Simulation summary

Task: estimate the r²SCAN+rVV10 result for K4VP2S9 (Pna21).
Answer: elastic stiffness C44 6.8 GPa, elastic stiffness C55 16.7 GPa and elastic stiffness C66 9.3 GPa

Q: What does r2SCAN meta-GGA give for Ga2Ti2O7 (P21/c)?
A: The elastic stiffness C11 is 213 GPa, the elastic stiffness C12 is 78.4 GPa, the elastic stiffness C13 is 56.3 GPa, the elastic stiffness C22 is 178 GPa, the elastic stiffness C23 is 43.5 GPa and the elastic stiffness C33 is 167 GPa.

Task: estimate the r²SCAN+U result for LiSrMoF6 (P312).
Answer: elastic stiffness C11 81.5 GPa, elastic stiffness C12 44.6 GPa, elastic stiffness C13 47.9 GPa, elastic stiffness C33 76.3 GPa, elastic stiffness C44 35.8 GPa and elastic stiffness C15 11.4 GPa

Q: What does r²SCAN+rVV10 give for ScVTe2O8 (P21/c)?
A: The elastic stiffness C11 is 67.9 GPa, the elastic stiffness C12 is 24.9 GPa, the elastic stiffness C13 is 34.6 GPa, the elastic stiffness C22 is 108 GPa, the elastic stiffness C23 is 44.3 GPa and the elastic stiffness C33 is 103 GPa.

Q: What does r2SCAN meta-GGA give for LaBiO2S (P21/m)?
A: The elastic stiffness C46 is -11.6 GPa.

Q: What does r2SCAN meta-GGA give for BaSr2F7 (C2/m)?
A: The elastic stiffness C11 is 96.7 GPa, the elastic stiffness C12 is 43.8 GPa, the elastic stiffness C13 is 45.4 GPa, the elastic stiffness C22 is 92.1 GPa, the elastic stiffness C23 is 38.9 GPa and the elastic stiffness C33 is 91.9 GPa.

Q: What does r²SCAN+rVV10 give for C10H8F2O2 (P-1)?
A: The elastic stiffness C11 is 25.3 GPa, the elastic stiffness C12 is 7.3 GPa, the elastic stiffness C13 is 11.6 GPa, the elastic stiffness C22 is 20.1 GPa, the elastic stiffness C23 is 13.9 GPa and the elastic stiffness C33 is 26.9 GPa.

Task: estimate the r2SCAN meta-GGA result for Hf2ZrInN (P4/mmm).
Answer: elastic stiffness C11 283 GPa, elastic stiffness C12 123 GPa, elastic stiffness C13 88.2 GPa, elastic stiffness C33 216 GPa, elastic stiffness C44 37.1 GPa and elastic stiffness C66 88.0 GPa

Q: What does r²SCAN+rVV10 give for HgCd3Te4 (P-43m)?
A: The elastic stiffness C11 is 53.2 GPa, the elastic stiffness C12 is 37.6 GPa and the elastic stiffness C44 is 19.5 GPa.

Q: What does r2SCAN meta-GGA give for ScMg2Ag (Cmcm)?
A: The elastic stiffness C44 is 37.5 GPa, the elastic stiffness C55 is 54.4 GPa and the elastic stiffness C66 is 32.7 GPa.

Task: estimate the r2SCAN meta-GGA result for Sc6C2O2N (C2/m).
Answer: elastic stiffness C44 100 GPa, elastic stiffness C55 106 GPa, elastic stiffness C66 120 GPa, elastic stiffness C15 11.7 GPa, elastic stiffness C25 -14.3 GPa and elastic stiffness C35 -0.8 GPa

Task: estimate the r2SCAN meta-GGA result for Cr3RhP4 (Pm).
Answer: elastic stiffness C46 -6.0 GPa

Task: estimate the r2SCAN meta-GGA result for Li3NbO4 (Pmn21).
Answer: elastic stiffness C44 38.4 GPa, elastic stiffness C55 44.4 GPa and elastic stiffness C66 32.8 GPa

Task: estimate the r²SCAN+U result for Ni2V2O7 (C2/m).
Answer: elastic stiffness C44 63.8 GPa, elastic stiffness C55 55.6 GPa, elastic stiffness C66 46.0 GPa, elastic stiffness C15 7.3 GPa, elastic stiffness C25 15.6 GPa and elastic stiffness C35 -0.4 GPa

Q: What does r2SCAN meta-GGA give for SrIrAl6 (P4/mmm)?
A: The elastic stiffness C11 is 153 GPa, the elastic stiffness C12 is 42.5 GPa, the elastic stiffness C13 is 55.3 GPa, the elastic stiffness C33 is 142 GPa, the elastic stiffness C44 is 50.3 GPa and the elastic stiffness C66 is 44.7 GPa.

Task: estimate the r²SCAN+rVV10 result for C12H10N2O (Pc).
Answer: elastic stiffness C11 20.2 GPa, elastic stiffness C12 9.6 GPa, elastic stiffness C13 7.4 GPa, elastic stiffness C22 19.4 GPa, elastic stiffness C23 12.5 GPa and elastic stiffness C33 16.4 GPa